Calculations on interstitial boron at the (103)/[010] symmetric tilt boundary in WSi$_{2}$ (C11b structure) (A = 1.00 nm² per solute) with r2SCAN meta-GGA (remark: not checked against measurements) yield a segregation energy of the most favorable segregation site, with respect to an interstitial site in bulk WSi$_{2}$ (negative for binding) of -1.44 eV.